Simulation summary

compound & space group & theory & mean atomic volume at T = 300 K (r²SCAN, lattice vibrations included) [Å^3/atom] \\
\hline
TaOsAl & P4/nmm, #129 & r2SCAN, at 300 K with vibrations & 15.33 \\